1. HfCuSn (P63mc): r²SCAN heat of formation -0.3 eV/atom
2. 2H-CuScO2 (P63/mmc): r²SCAN heat of formation -2.6 eV/atom
3. Li2AuGe (F-43m): PBEsol heat of formation -0.5 eV/atom
4. YPt2Pb (P63/mmc): r²SCAN heat of formation -0.9 eV/atom
5. YBeSi3 (I4mm): r²SCAN heat of formation -0.1 eV/atom
6. SrBeSi (P63/mmc): r²SCAN+rVV10 heat of formation -0.3 eV/atom
7. YAgS2 (P-421m): r²SCAN+rVV10 heat of formation -1.6 eV/atom
8. niobium diarsenide (C2/m): r²SCAN+rVV10 heat of formation -0.6 eV/atom
9. BaSb2Te2S2 (P21/m): r²SCAN heat of formation -0.8 eV/atom
10. lithium sulfate (I-42m): PBEsol heat of formation -2.0 eV/atom [lab value: Li2SO4 (P21/c): formation enthalpy = -1434 kJ/mol (298 K)]
11. BaTaNbO6 (P3c1): r²SCAN heat of formation -3.2 eV/atom
12. TiCo2Be (Fm-3m): r²SCAN heat of formation -0.3 eV/atom
13. KInGeTe4 (I-4): r²SCAN+rVV10 heat of formation -0.5 eV/atom
14. Ni4BeB4 (Immm): r²SCAN heat of formation -0.2 eV/atom
15. SrSnP2S6 (P21): r²SCAN+rVV10 heat of formation -0.9 eV/atom
16. Na2AuSb (Cmcm): HSE06 heat of formation -0.5 eV/atom